Computed values

Ba$_2$NRhSb (P4/mmm, No. 123), Mössbauer hyperfine parameters of 121Sb
functional: r2SCAN+rVV10
isomer shift against InSb (Sb): -0.08 mm/s
quadrupole coupling (Sb): -17.76 mm/s
field gradient Vzz (Sb): 40.5 ×10²¹ V/m²
field gradient's asymmetry (Sb): 0.00

Hf$_2$Pd$_9$Sb (P4/mmm, No. 123), Mössbauer hyperfine parameters of 121Sb
functional: r2SCAN
isomer shift against InSb (Sb): 0.70 mm/s
quadrupole coupling (Sb): -2.53 mm/s
field gradient Vzz (Sb): 5.76 ×10²¹ V/m²
field gradient's asymmetry (Sb): 0.00

C$_9$H$_{11}$BBrF$_4$FeO$_2$Sb (P$\bar{1}$, No. 2), Mössbauer hyperfine parameters of 121Sb
functional: r2SCAN+rVV10
isomer shift against InSb (Sb): 1.02 mm/s
quadrupole coupling (Sb): -22.42 mm/s
field gradient Vzz (Sb): 51.1 ×10²¹ V/m²
field gradient's asymmetry (Sb): 0.32

InPt$_5$Sb (P4/mmm, No. 123), Mössbauer hyperfine parameters of 121Sb
functional: r2SCAN
isomer shift against InSb (Sb): 3.06 mm/s
quadrupole coupling (Sb): 0.57 mm/s
field gradient Vzz (Sb): -1.31 ×10²¹ V/m²
field gradient's asymmetry (Sb): 0.00

Rh$_2$SbSr$_2$ (C2/c, No. 15), Mössbauer hyperfine parameters of 121Sb
functional: r2SCAN
isomer shift against InSb (Sb): 1.64 mm/s
quadrupole coupling (Sb): 1.54 mm/s
field gradient Vzz (Sb): -3.52 ×10²¹ V/m²
field gradient's asymmetry (Sb): 0.91

AcGeO$_6$Sb (P$\bar{3}$1c, No. 163), Mössbauer hyperfine parameters of 121Sb
functional: r2SCAN
isomer shift against InSb (Sb): 8.03 mm/s
quadrupole coupling (Sb): -1.40 mm/s
field gradient Vzz (Sb): 3.20 ×10²¹ V/m²
field gradient's asymmetry (Sb): 0.00

Heusler MnNi$_2$Sb (Fm$\bar{3}$m, No. 225), Mössbauer hyperfine parameters of 121Sb
functional: r2SCAN
isomer shift against InSb (Sb): 3.33 mm/s
quadrupole coupling (Sb): 0.00 mm/s

Y3Sb2Se (Immm), 121Sb Mössbauer spectrum
functional: r2SCAN+rVV10
isomer shift against InSb (Sb): 1.64 mm/s
quadrupole coupling (Sb): 0.34 mm/s
field gradient Vzz (Sb): -0.78 ×10²¹ V/m²
field gradient's asymmetry (Sb): 0.45

Sr3Ni6Sb4As2 (Immm), 121Sb Mössbauer spectrum
functional: r2SCAN
isomer shift against InSb (Sb): 1.02 mm/s
quadrupole coupling (Sb): -9.95 mm/s
field gradient Vzz (Sb): 22.7 ×10²¹ V/m²
field gradient's asymmetry (Sb): 0.15

K$_8$PoSb$_2$ (Immm, No. 71), Mössbauer hyperfine parameters of 121Sb
functional: r2SCAN+rVV10
isomer shift against InSb (Sb): 1.10 mm/s
quadrupole coupling (Sb): 2.43 mm/s
field gradient Vzz (Sb): -5.55 ×10²¹ V/m²
field gradient's asymmetry (Sb): 0.17

Ba$_2$LaO$_6$Sb (R$\bar{3}$, No. 148), Mössbauer hyperfine parameters of 121Sb
functional: r2SCAN
isomer shift against InSb (Sb): 8.02 mm/s
quadrupole coupling (Sb): -0.09 mm/s
field gradient Vzz (Sb): 0.20 ×10²¹ V/m²
field gradient's asymmetry (Sb): 0.00

Au14InSb (Amm2), 121Sb Mössbauer spectrum
functional: r2SCAN
isomer shift against InSb (Sb): -3.21 mm/s
quadrupole coupling (Sb): -1.55 mm/s
field gradient Vzz (Sb): 3.53 ×10²¹ V/m²
field gradient's asymmetry (Sb): 0.06

Sb$_3$ScTe$_6$ (R$\bar{3}$m, No. 166), Mössbauer hyperfine parameters of 121Sb
functional: r2SCAN+rVV10
isomer shift against InSb (Sb): -6.05 mm/s
quadrupole coupling (Sb): 1.17 mm/s
field gradient Vzz (Sb): -2.68 ×10²¹ V/m²
field gradient's asymmetry (Sb): 0.86

Cl$_4$CsSb (C2/m, No. 12), Mössbauer hyperfine parameters of 121Sb
functional: r2SCAN+rVV10
isomer shift against InSb (Sb): -8.10 mm/s
quadrupole coupling (Sb): 6.18 mm/s
field gradient Vzz (Sb): -14.1 ×10²¹ V/m²
field gradient's asymmetry (Sb): 0.06

F$_3$Sb (P4/nmm, No. 129), Mössbauer hyperfine parameters of 121Sb
functional: r2SCAN+rVV10
isomer shift against InSb (Sb): -7.46 mm/s
quadrupole coupling (Sb): 17.25 mm/s
field gradient Vzz (Sb): -39.4 ×10²¹ V/m²
field gradient's asymmetry (Sb): 0.00

CaF$_5$Sb (Cc, No. 9), Mössbauer hyperfine parameters of 121Sb
functional: r2SCAN
isomer shift against InSb (Sb): -6.99 mm/s
quadrupole coupling (Sb): 11.31 mm/s
field gradient Vzz (Sb): -25.8 ×10²¹ V/m²
field gradient's asymmetry (Sb): 0.38